L12 FePd3 in Pm-3m, rhenium dopant on a palladium site (RePd), 1 of 24 replaced; r²SCAN (remark: doubtful: it includes the strain energy of another functional's geometry); substitution energy: 1.38 eV
La2MoO5 in I4/m, iron dopant on a molybdenum site (FeMo), 1 of 4 replaced; vdW-DF-cx (remark: doubtful: it includes the strain energy of another functional's geometry); substitution energy: 1.17 eV
GaIn4N6Sc in P3, aluminum dopant on an indium site (AlIn) (site 1 of 2), 1 of 12 replaced; HSE06 (remark: doubtful: it includes the strain energy of another functional's geometry); substitution energy: -2.97 eV
AuAl in P-31m, Sn substituting for Al, 1 in 18; r²SCAN; substitution energy: 1.15 eV
C54 TiSi2 in Fddd, Ag substituting for Si, 1 in 24; PBEsol; substitution energy: 2.42 eV
AlCaCu in P31m, zinc dopant on an aluminum site (ZnAl), 1 of 9 replaced; OFR2 (remark: doubtful: it includes the strain energy of another functional's geometry); substitution energy: 0.34 eV
Cl2Hg2P in C2/m, silver dopant on a mercury site (AgHg) (next to 1 Cl and 1 P), 1 of 12 replaced; PBEsol; substitution energy: 0.95 eV
N5Ta4 in I4/m, boron dopant on a nitrogen site (BN) (5-fold site), 1 of 20 replaced; HSE06 (remark: doubtful: it includes the strain energy of another functional's geometry); substitution energy: 1.96 eV
CoV3 in Pm-3n, platinum dopant on a cobalt site (Pt_Co), 1 of 8 replaced; PBEsol; substitution energy: -0.82 eV
Ga2In3N5 in Cm, silicon dopant on a nitrogen site (SiN) (site 2 of 5), 1 of 15 replaced; r²SCAN; substitution energy: 3.85 eV
Cs2MnSnTe4 in P-1, iron dopant on a manganese site (FeMn), 1 of 4 replaced; PBEsol; substitution energy: 0.74 eV
OSc6Y2 in Fm-3m, hafnium dopant on an yttrium site (HfY), 1 of 8 replaced; LDA (remark: doubtful: it includes the strain energy of another functional's geometry); substitution energy: -0.09 eV
B3Ga2P5 in Imm2, sulfur dopant on a phosphorus site (SP) (next to 1 B), 1 of 15 replaced; LDA (remark: doubtful: it includes the strain energy of another functional's geometry); substitution energy: 0.07 eV
L12 Ni3Sn, silver dopant on a nickel site (AgNi), 1 of 24 replaced; PBEsol; substitution energy: 0.80 eV
CdIn2O4 in I41/amd, nickel dopant on a cadmium site (NiCd), 1 of 4 replaced; r2SCAN+rVV10 (remark: doubtful: the run may have ended in a false, metastable or unconverged electronic or spin state); substitution energy: 1.96 eV
In5Ga3P8 in P1, Sn substituting for In (site 1 of 5), 1 in 10; r2SCAN+rVV10 (remark: doubtful); substitution energy: 1.50 eV
CdSTe2Zn2 in Imm2, chlorine dopant on a sulfur site (ClS), 1 of 5 replaced; r2SCAN+SOC (remark: doubtful: it includes the strain energy of another functional's geometry); substitution energy: 0.96 eV
Ag3AuIn in R3m, magnesium dopant on an indium site (MgIn), 1 of 7 replaced; BEEF-vdW (remark: doubtful: it includes the strain energy of another functional's geometry); substitution energy: -0.63 eV
As4GaIn3 in Amm2, aluminum dopant on a gallium site (AlGa), 1 of 4 replaced; HSE06 (remark: doubtful: it includes the strain energy of another functional's geometry); substitution energy: -0.36 eV
In2NiY in Cmcm, zinc dopant on a nickel site (ZnNi), 1 of 8 replaced; r²SCAN; substitution energy: 0.35 eV
Al2TaZn in P4/mmm, molybdenum dopant on a tantalum site (MoTa), 1 of 8 replaced; PBEsol; substitution energy: 0.33 eV
Mn2CoAl in F-43m, Zn substituting for Mn (next to 4 Co and 4 Mn), 1 in 16; r²SCAN; substitution energy: 0.08 eV
AlMo2W in P42/mmc, tantalum dopant on a tungsten site (TaW), 1 of 8 replaced; PBEsol; substitution energy: -0.23 eV
Te3Tl2 in C2/m, bromine dopant on a tellurium site (BrTe) (4-fold site), 1 of 18 replaced; PBEsol (remark: doubtful); substitution energy: -0.63 eV